Computed values

Ta2Co9Ni (space group P4/mmm) by HISS (remark: doubtful: the cell isn't fully relaxed) => calculated band gap 0.00 eV